Computed values

compound	space group	system	functional	result
MnNi5Ga4	P4/mmm, No. 123	-	r²SCAN	electronic density of states near the Fermi level (within about 0.2 eV) 0.497 states/eV per atom; spin polarization ratio near the Fermi energy -17.21 %; largest atomic spin magnetic moment 3.842 μB
ScNi2	Fd-3m, No. 227	+1% uniaxial strain along [001]	HSE06	calculated electronic band gap 0.0 eV